Simulation summary

## ScSbO4 (#18)
r²SCAN+rVV10 results
volume: 11.5 Å³ per atom

## TaRh (#123)
r²SCAN results
volume: 15.6 Å³ per atom

## Ti6WO3 (#194)
r²SCAN results
volume: 12.5 Å³ per atom

## LiCaMg4Cr4Si5O20(AsO4) (C2)
r²SCAN+U results
volume: 10.1 Å³ per atom

## AcVO3 (#140)
HSE results
volume: 12.5 Å³ per atom

## Ca3Si2Te6 (#163)
r²SCAN results
volume: 34.4 Å³ per atom

## RbAuSe3 (C2/c)
r²SCAN+rVV10 results
volume: 29.6 Å³ per atom

## PbHf24Si7O64 (#111)
r²SCAN results
volume: 10.7 Å³ per atom